With ωB97X-D3(BJ), we obtain for gaseous Mo(OEt)⁺ (quintet, cation of: ethoxomolybdenum) a zero-point energy of 1.904 eV.
Calculations on gaseous Ru(CO)3(OH2) (name: aquatricarbonylruthenium) with ωB97M-V//ωB97X-D3(BJ) (remark: not checked against measurements) yield a vertical ionization energy of 7.56 eV, an adiabatic ionization energy of 6.59 eV, a vertical electron affinity of 0.36 eV, an adiabatic electron affinity (the anion is in loosely held pieces) of 1.05 eV and an anion vertical detachment energy (the anion is in loosely held pieces) of 2.28 eV.
With HSE06 ΔSCF on r2SCAN geometries, we obtain for a Ga atom (neighbours O at 1.87, 1.90, 1.94 and 2.08 Å; H at 1.69 Å; nearest metal Ga at 2.85 Å; 1.69 Å from the defect) at interstitial H (charge -1; as H on metal; nearest metals Ga at 1.7 Å, Ga at 1.8 Å, Ga at 3.2 Å, Ga at 3.3 Å and Ga at 3.6 Å) in non-crystalline Ga-Zn oxide of metal composition Ga:Zn = 2:1 (remark: not checked against measurements; a learned potential made the glass; usually not the lowest form at this charge; includes a lasting rearrangement of the glass; without the cell's charged background, about 0.2 eV higher per unit of positive charge) a core-level Ga 2p binding-energy shift (relative to its element's mean in the defect-free film) of -0.26 eV.
Calculations on a Ga atom (bonded to 5 O at 1.89 to 2.13 Å) in non-crystalline Ga-Zn oxide of metal composition Ga:Zn = 5:1 (no defects, quench #1) with r2SCAN (remark: such values missed their lab check; a learned potential made the glass) yield a quadrupole coupling C_Q of ⁷¹Ga of -17.7 MHz and a field-gradient asymmetry η of 0.21.
With ωB97M-V//PBE0-D3(BJ), we obtain for the gas-phase reaction SbMe3 → SbMe2 + Me a bond dissociation enthalpy at 298 K of 249.1 kJ/mol, a Gibbs energy of reaction at 298 K and 1 bar of 201 kJ/mol, a Gibbs energy of reaction at 500 K and 1 bar of 168 kJ/mol and a Gibbs energy of reaction at 700 K and 1 bar of 136 kJ/mol.
With scalar-relativistic PBE0, we obtain for an isolated pair of neutral F and Tc atoms (lowest electronic state found, relative to the separate atoms) (remark: not checked against measurements) an interaction energy (0.2 Å apart) of 7362.8 eV, an interaction energy (0.25 Å apart) of 4587.5 eV, an interaction energy (0.3 Å apart) of 2986.6 eV, an interaction energy (0.35 Å apart) of 2030.7 eV, an interaction energy (0.4 Å apart) of 1437.2 eV and an interaction energy (0.45 Å apart) of 1049.4 eV.
Calculations on Al/Ta co-substituted rutile TiO₂ (1 Al and 1 Ta per 8 f.u., each replacing one Ti) (film orientation: (110), biaxial strain: -2%, space group: Cm, configuration: lowest in energy found, axes: ideal rutile cell with a ≤ b) with PBEsol on r2SCAN+rVV10 geometries (remark: not checked against measurements; for one orientation of the dopants) yield a mean Born effective charge of Ti along a of 5.73 e, a mean Born effective charge of Ti along b of 5.73 e, a mean Born effective charge of Ti along c of 6.79 e, a mean Born effective charge of Al along a of 3.60 e, a mean Born effective charge of Al along b of 3.60 e and a mean Born effective charge of Al along c of 4.11 e.
With r2SCAN+rVV10, we obtain for wurtzite Ga0.75Sc0.25N with Y on 2.08% of the cation sites (stress-free, one quasi-random Ga35Sc12YN48 cell, single domain) (remark: not checked against measurements) an elastic constant C11 of 294 GPa, an elastic constant C12 of 141 GPa, an elastic constant C13 of 121 GPa, an elastic constant C33 of 259 GPa and an elastic constant C44 of 78 GPa.
With r2SCAN ΔSCF on r2SCAN+rVV10 geometries, we obtain for a surface Ti atom (bonded to 5 N, and to O of the adsorbate; 0.3 Å above the adsorbate-free surface's top heavy atom; one of 3 alike) beside the adsorbed product of the step RuO4 → RuO3* + O* on bare TiN(100) (coverage 0.86 per nm²) (remark: its lab check passed, but had no case like this; may be in another magnetic state; the product may have lower forms) an initial-state part of the Ti 2p3/2 shift (relative to the substrate's own line) of 0.23 eV.
With PBEsol (partly with r2SCAN force constants) + T-matrix and Boltzmann transport, we obtain for Sr on Ga's site in zinc-blende GaAs in F-43m (charge -1, Sr relaxed off the site, no free-carrier scattering, 1e20 defects/cm³) (remark: the same calculation in r2SCAN missed its lab check on dopants that give free carriers; the defect's scattering is probably a little low; from a small supercell, whose images affect the defect strongly; rough, as an atom is too loosely held to be harmonic) a lattice thermal conductivity at 300 K (free paths limited by boundaries to 20 nm) of 4.33 W/(m K), a lattice thermal conductivity at 300 K (free paths limited by boundaries to 100 nm) of 7.17 W/(m K) and a lattice thermal conductivity at 300 K (free paths limited by boundaries to 1000 nm) of 9.75 W/(m K).
With rev-vdW-DF2, we obtain for the MoSi₂(101̄1) surface reaction SiClN(CH₃)₂* → SiN(CH₃)₂* + Cl* (hexagonal crystal structure, Si-terminated slab) (remark: this method missed its lab check) an activation barrier from the adsorbed reactant of 0.56 eV.
With r2SCAN, we obtain for polar orthorhombic HfO₂ (space group 29) with cation-site Ba at 3.12% and compensating O vacancies on 1.56% of the O sublattice ((001) layer strained biaxially by -3%, random alloy modelled by a single Hf₃₁BaO₆₃ SQS, no domain walls, long axis as 1 and polarization direction as 3, fluorite taken as the nonpolar reference) (remark: not checked against measurements) an elastic constant C44 of 100 GPa, an elastic constant C55 of 103 GPa and an elastic constant C66 of 148 GPa.
With PBE0-D3(BJ)//ωB97X-D3(BJ), we obtain for the dissociative (e,2e) ionization of gas-phase IrF(CO) to CO⁺ and neutral IrF (remark: not checked against measurements; includes a large, rough spin-orbit shift) a thermochemical threshold energy at 0 K of 17.04 eV.
Calculations on an isolated system of one neutral oxygen atom and one neutral rhenium atom (lowest-lying state found, rV(r)/(Z_1Z_2) in atomic units) with scalar-relativistic r2SCAN (remark: not checked against measurements; lacks spin-orbit coupling, which matters here) yield a screening function (0.8 Å apart) of 0.0134, a screening function (0.9 Å apart) of 0.00841, a screening function (1 Å apart) of 0.00512, a screening function (1.1 Å apart) of 0.00283, a screening function (1.2 Å apart) of 0.00127 and a screening function (1.3 Å apart) of 0.000221.
With HSE06, we obtain for SnCa₂Ge₂ in P4/mbm (geometry optimized at the r²SCAN level) a ballistic conductance per area (across the (001) plane) of 0.253 ×10¹⁵ S/m², a ballistic conductance per area (across the (100) plane) of 0.410 ×10¹⁵ S/m², a ballistic conductance per area (across the (110) plane) of 0.395 ×10¹⁵ S/m², a ballistic conductance per area (across the (101) plane) of 0.359 ×10¹⁵ S/m² and a ballistic conductance per area (across the (111) plane) of 0.376 ×10¹⁵ S/m².
Calculations on an O atom (bonded to 1 Ga and 3 Zn; 3.87 Å from the defect) at interstitial H (charge -1; as H on metal; nearest metals Zn at 1.6 Å, Zn at 1.7 Å, Zn at 2.9 Å, Ga at 3.2 Å and In at 3.5 Å) in amorphous In-Ga-Zn oxide (In:Ga:Zn = 1:1:4) with LAK on r2SCAN geometries (remark: such values missed their lab check; a learned potential made the glass; usually not the lowest form at this charge; includes a lasting rearrangement of the glass) yield a quadrupole coupling C_Q of ¹⁷O of -2.18 MHz.
Calculations on the initial uptake of Mo(C6H6)2 with no inhibitor on bare Mo(110) versus hydroxylated monoclinic ZrO₂(1̄11), with 4.5 bridging OH per nm² (P_prec = 10 Pa) with transition-state theory on rev-vdW-DF2//r2SCAN+rVV10 (no better than guessing on published processes) (remark: this method missed its lab check on sticking probabilities; first steps on ideal surfaces, not a film's selectivity; this approach missed its lab check on selectivity; uptake on Mo(110) may be too high; uptake on ZrO2 is rough) yield a log10 of the uptake rate on Mo(110) over that on ZrO2 (150 °C) of 23.2, a log10 of the uptake rate on Mo(110) over that on ZrO2 (250 °C) of 19.6 and a log10 of the uptake rate on Mo(110) over that on ZrO2 (350 °C) of 17.1.
With r2SCAN+rVV10, we obtain for a slab model of the orthorhombic Pca21 ZrO₂ (111) surface (free-standing, 5 cation layers) (polar c axis, 46 Å² surface cell with 3 H₂O adsorbed per face and 1 H⁺ moved from the P+ face to the P− face) (remark: not checked against measurements) a mean bond length of O bound to 3 cations (at the polarization's negative face) of 2.14 Å, a mean Bader charge of O bound to 3 cations (at the polarization's negative face) of -1.33 e, a mean bond length of O bound to 4 cations (at the polarization's negative face) of 2.18 Å, a mean Bader charge of O bound to 4 cations (at the polarization's negative face) of -1.35 e, a mean bond length of OH bound to 1 cation (at the polarization's negative face) of 2.17 Å and a mean Bader charge of OH bound to 1 cation (at the polarization's negative face) of -0.70 e.
Calculations on an adsorbed Co monomer on fully H-capped Si(110) (one H per topmost Si) (surface reaction allowed) with PBEsol (remark: the same calculation in r2SCAN+rVV10 missed its lab check; it reacts with the surface, and a lower structure may well be missing) yield a binding energy against the free atom (positive if bound) of 4.32 eV.
Calculations on SrHfO₃ (perovskite, 8 f.u. cell, 6 Ba in place of Sr) (single SQS, zero stress, space group P2/m) with r2SCAN+rVV10 (remark: not checked against measurements; its symmetry isn't settled) yield a largest displacement of O from its ideal site of 0.23 Å.
With r2SCAN, we obtain for Re_Rh in Rh (remark: the same calculation in PBEsol missed its lab check) an isotropic principal value of the elastic dipole (positive if it expands the crystal) of 1.4 eV.
With transition-state theory on r2SCAN+rVV10, we obtain for the reaction Si-C + H2O → Si-OH + H-C of one molecule with one Si-C bond in hybrid organosilica glass (SiCOH) with CH₂ substituted for one in four bridging oxygens (simulation cell Si₃₂C₁₆O₄₈H₃₂) (for one 1.84 Å Si–C bond selected for low transition-state energy, attacked Si coordinated by 2 O and 2 C, leaving C by 2 H and 2 Si, at 105°, 113° and 122° to the breaking bond) (remark: not checked against measurements; the glass is a bond-switching model; may be several orders of magnitude too high; no tunnelling or back reaction) a log10 of the rate constant in s⁻¹ (once the molecule is beside the bond, 25 °C) of -20.9 and a log10 of the rate per bond in s⁻¹ (in equilibrium with the gas at 1 bar, 25 °C) of -22.1.
With HSE06, we obtain for Cu_Hf in m-HfO₂ (total magnetization (μB): 2 for q = -1, 1 for q = -2, metastable minimum for q = -2) (remark: the spin is unsure; the host also self-traps holes; such values missed their lab check) an emission width at 0 K (hole capture at charge -2) of 0.49 eV.
Calculations on an isolated system of one neutral calcium atom and one neutral gold atom (unrestricted formalism, lowest electronic state obtained) with scalar-relativistic r2SCAN yield a net number of unpaired spins (0.7 Å apart) of 1, a net number of unpaired spins (0.8 Å apart) of 1, a net number of unpaired spins (0.9 Å apart) of 1, a net number of unpaired spins (1 Å apart) of 1, a net number of unpaired spins (1.1 Å apart) of 1 and a net number of unpaired spins (1.2 Å apart) of 1.
With HSE06-D3(BJ)//r2SCAN+rVV10, we obtain for the reaction C2H2(g) → C2H2* (addition to dangling bonds; one C atom bonds to each site) at the two atoms of one dimer (bare Ge and bare Ge) on clean Si(001)-2×1 (2.36 nm² cell) (remark: r2SCAN+rVV10 missed its lab check on barriers) an activation barrier (from the adsorbed state) of 0.32 eV, a transition-state energy (relative to the separated reactants) of -0.34 eV and a reverse barrier of 1.70 eV.
With r2SCAN, we obtain for the Hᵢ-C_O associate in alpha-quartz SiO₂ (charge -1, C1 symmetry, local vibrational mode: the highest of 2, mainly a stretch of C-H) a harmonic wavenumber of 3188 cm-1, a harmonic wavenumber (D in place of the defect's H) of 2338 cm-1 and a harmonic wavenumber (¹³C in place of ¹²C at the defect's C) of 3180 cm-1.
With transition-state theory on rev-vdW-DF2//r2SCAN+rVV10, we obtain for the reaction Hf(NMe2)4 → C8H23HfN4* + H* (by C-H scission; Hf(NMe2)4 = tetrakis(dimethylamido)hafnium) at a full inhibitor layer of methanesulfonic acid (bound by MeSO3H → CH3SO3* + ½ H2; 6.1 per nm²) on pristine W(110) (A = 1.48 nm², P = 10 Pa) (remark: not checked against measurements; an inhibitor lifts off the surface, over an unknown barrier; an unconfirmed saddle; includes a rearrangement of the surface; the inhibitors move aside, over an unknown barrier; with estimated vibrations) a Arrhenius activation energy of the reaction from the adsorbed state (250 °C) of 1.06 eV, a log10 of the rate constant of the reaction from the adsorbed state in s⁻¹ (250 °C) of -1.7 and a log10 of the reaction probability per collision (250 °C) of -15.6.
With ωB97X-D3(BJ), we obtain for gaseous SiHFBrI⁺ (doublet, cation of: bromofluoroiodosilane) a Si-H distance of 1.459 Å, a Si-F distance of 1.561 Å, a Si-Br distance of 2.189 Å, a Si-I distance of 2.462 Å, a Br-Si-F angle of 114 degrees and a Br-Si-H angle of 117 degrees.
Calculations on an isolated system of one neutral hydrogen atom and one neutral chlorine atom (lowest electronic state found, classical scattering, repulsive part of the potential, vs. center-of-mass energy) with scalar-relativistic ωB97M-V (remark: not checked against measurements) yield a momentum-transfer cross section (at 100 eV) of 0.731 Å², a momentum-transfer cross section (at 300 eV) of 0.299 Å², a momentum-transfer cross section (at 1000 eV) of 0.0834 Å² and a momentum-transfer cross section (at 3000 eV) of 0.0216 Å².
Calculations on an In atom (bonded to 4 O; to 5 O without the defect; 2.68 Å from the defect) at an O vacancy (charge 0; the missing O was bonded to 4 In; nearest metals In at 1.7 Å, In at 1.9 Å, In at 2.4 Å, In at 2.7 Å and In at 3.6 Å) in a-In–Ga–Zn–O with cation ratio In:Ga:Zn = 2:1:1 with HSE06 on r2SCAN geometries (remark: such values missed their lab check, which had only other elements; a learned potential made the glass) yield a quadrupole coupling C_Q of ¹¹⁵In of -256 MHz.
Calculations on an O atom (bonded to 1 In and 2 Ga at 1.83 to 2.27 Å) in amorphous In-Ga oxide (In:Ga = 1:1) (defect-free, quenched sample 3) with r2SCAN (remark: such values missed their lab check; a learned potential made the glass) yield a quadrupole coupling C_Q of ¹⁷O of 5.44 MHz and a field-gradient asymmetry η of 0.73.
Calculations on an In atom (bonded to 6 O; 3.87 Å from the defect) at an O vacancy holding one H (charge -1; as H on metal; the missing O was bonded to 3 In; nearest metals In at 1.8 Å, In at 1.9 Å, In at 2.2 Å, In at 3.5 Å and In at 3.5 Å) in amorphous In2O3 with HSE06 on r2SCAN geometries (remark: such values missed their lab check, which had only other elements; a learned potential made the glass; it may ionize in a larger cell; metals trap two of the electrons, and in HSE06 such forms are almost never as stable as charge +1) yield a quadrupole coupling C_Q of ¹¹⁵In of 336 MHz.